formula & system & functional & remark & result \\
\hline
N replacing O near the interface of an amorphous HfO2 layer on amorphous InGaZn4O7 & d = 1.7 Å from interface 2 into a-HfO2, local coordination 3 × Hf & HSE & one site in one model; a metastable level; includes a wider rearrangement of the stack; this method missed its lab check & ε(0/-1) − E_VBM, a-InGaZn4O7 1.83 eV; (0/-1) charge transition level below the CBM of amorphous InGaZn4O7 0.64 eV; ε(0/-1) − E_VBM, a-HfO2 1.80 eV; (0/-1) charge transition level below the CBM of amorphous HfO2 3.75 eV \\
interstitial F near the interface of amorphous Al2O3 on amorphous InGaZn4O7 & 0.3 Å into the amorphous Al2O3 from interface 1, bonded to 2 Al at charge +3, bonded to 1 Al + 1 Zn at charge -1 & HISS & one site in one model; a metastable level in HSE06; the same calculation in HSE06 missed its lab check & ε(0/-1) − E_VBM, a-InGaZn4O7 1.29 eV \\